First-principles data

At the optB88-vdW//rev-vdW-DF2 level, *Si2H6 → *SiH3SiH2 + *H on Ru(0001) predosed with fluorine to 11.8 atoms nm⁻² (simulation cell of 1.02 nm² in the surface plane) (remark: the same calculation in rev-vdW-DF2 missed its lab check on clean surfaces' barriers; an adsorbed state may be short-lived; the barrier may be too high, as the path starts above the reactants' lowest state; an earlier saddle may be higher) shows a reverse activation energy relative to the separately adsorbed products of 0.80 eV.